| Compound | Symmetry | System | Method | Density of states within about 0.4 eV of the Fermi energy [states/eV per atom] |
|---|---|---|---|---|
| Pd3Pt | No. 187 | Au_{Pt} center, 25% Au substitution | HSE06 | 1.237 |